First-principles data

crystal  space group  case  method  atomic volume [Å³ per atom]
FePdNi2  R3m  -  DFT (LDA)  11
ordered InCl$_{0.75}$Br$_{0.25}$  P4/mmm  P = 4.5 GPa  PET-MAD-S 1.6 (machine-learned potential)  25